crystal, space group, case, functional, remark, substitution energy E_sub [eV]
Cu₃In₄Ni₅, "P3m1, #156", "Pd at the Cu position (PdCu) (next to 5 In and 9 Ni), 1 out of 9", r2SCAN+rVV10, -, -0.62
As₃Ga₅InN₃, "P3m1, #156", "C at the N position (CN) (site 1 of 3), 1 out of 12", MS1, doubtful: it includes the strain energy of another functional's geometry, 1.42
Ba₂In₂O₅, "Ima2, #46", "Si at the In position (SiIn) (6-fold site), 1 out of 8", r2SCAN+D3(BJ)-ATM, -, -1.67
BPt₂Y, "P3₂12, #153", "Ir at the Pt position (IrPt), 1 out of 18", r2SCAN meta-GGA, -, 0.51
Hf₃NZn₃, "Fd3̄m, #227", "Fe at the Zn position (FeZn) (6-fold site), 1 out of 12", TM, doubtful: it includes the strain energy of another functional's geometry, 0.56
Cu₂Pd₃W, "P4/mmm, #123", "Ag at the Cu position (AgCu), 1 out of 8", SevenNet-l3i5 (machine-learned potential), -, 0.33
H₄INaO₂, "P1̄, #2", "Te at the I position (TeI), 1 out of 6", HSE06 hybrid DFT, -, 2.35
Mo₃Ni, "Pm3̄n, #223", "Co at the Ni position (CoNi), 1 out of 8", HSE06 hybrid DFT, -, 0.94
BaCuSi, "P2₁3, #198", "Cs at the Ba position (CsBa), 1 out of 8", DFT (PBEsol), -, 1.71
AgCuGaInSe₄, "I4̄, #82", "Hg at the In position (HgIn), 1 out of 4", r2SCAN+D3(BJ), -, 1.50
Al₄NiPt₄Ru₃, "Cm, #8", "Au at the Pt position (AuPt) (next to 3 Al and 5 Ru), 1 out of 12", r2SCAN+SOC, doubtful: it includes the strain energy of another functional's geometry, 0.85
HfMo3Se2Te6, P3m1, "Sb substituting for Te (site 6 of 6), 1 in 24", OFR2, doubtful: it includes the strain energy of another functional's geometry, 0.98
Cr₃InMg₂S₈, "R3̄m, #166", "P at the S position (PS) (next to 3 Cr and 1 Mg), 1 out of 16", DFT-LDA, not the ground state; doubtful: it includes the strain energy of another functional's geometry, 2.27
B11 TiAg, P4/nmm, "Sn substituting for Ag, 1 in 16", DFT-LDA, doubtful: it includes the strain energy of another functional's geometry, -0.29
Mo2AlC, R3m, "Ta substituting for Mo (site 2 of 2), 1 in 14", DFT (PBEsol), -, -0.63
CdO, Fm-3m, "Er substituting for Cd, 1 in 16", r2SCAN meta-GGA, -, -4.70
Ca₂Sr₅, "C2/m, #12", "Hf at the Ca position (HfCa), 1 out of 8", PET-OMat-S (machine-learned potential), -, 2.50
CdPb₅Se₃Te₃, "Pmm2, #25", "Al at the Pb position (AlPb) (site 3 of 5), 1 out of 10", HSE06 hybrid DFT, doubtful: it includes the strain energy of another functional's geometry, 0.48
Sr2CaAg2Al7, C2/m, "Cd substituting for Al (6-fold site), 1 in 21", PET-MAD-S 1.6 (machine-learned potential), -, 0.04
fluorite-type AuIn₂, -, "vanadium at the Au position, 1 out of 8", AM05, doubtful: it includes the strain energy of another functional's geometry, 2.14
Ba₂Nb₅O₉, "P4/mmm, #123", "Sb at the Nb position (SbNb) (5-fold site), 1 out of 10", PET-OMAD-S (machine-learned potential), -, 4.63
MgNi2P2, I4/mmm, "Pt substituting for Ni, 1 in 10", HSE06 hybrid DFT, doubtful: it includes the strain energy of another functional's geometry, 0.22
Ni₃Si₂Zn, "P6/mmm, #191", "Pd at the Ni position (PdNi), 1 out of 18", optPBE-vdW, doubtful: it includes the strain energy of another functional's geometry, 0.17
Nb₂Pd, "Fmmm, #69", "Mo at the Nb position (MoNb), 1 out of 18", DFT (PBEsol), -, 0.16
ordered Ta₀.₈Nb₀.₂W, "P4/mmm, #123", "Sn at the Nb position (SnNb), 1 out of 4", PET-OMat-S (machine-learned potential), -, 1.42
AgCl₆Li₂Tl, "R3, #146", "In at the Tl position (InTl), 1 out of 4", r2SCAN meta-GGA, -, -2.03
S₃SnTeZr, -, "P at the S position (PS) (site 1 of 3) in a sheet, 1 out of 18", DFT (PBEsol), -, 2.15
Ag₇Al, "P4/mmm, #123", "Ge at the Al position (GeAl), 1 out of 4", OFR2, doubtful: it includes the strain energy of another functional's geometry, 0.70
ordered RbSbS₀.₅Se₁.₅, "P1, #1", "Bi at the Se position (BiSe) (site 2 of 3), 1 out of 12", DFT (PBEsol), -, 2.17
SSe, "P2₁2₁2₁, #19", "N at the S position (NS) (site 2 of 2), 1 out of 16", TM, doubtful: it includes the strain energy of another functional's geometry, 2.38
HfPtSe₆Zr, "P3m1, #156", "Sb at the Se position (SbSe) (site 6 of 6), 1 out of 24", vdW-DF3-opt1, doubtful: it includes the strain energy of another functional's geometry, 0.66
CdGePAs, Cc, "Se substituting for P, 1 in 8", MACE-MPA-0+D3(BJ) (machine-learned potential), -, -0.24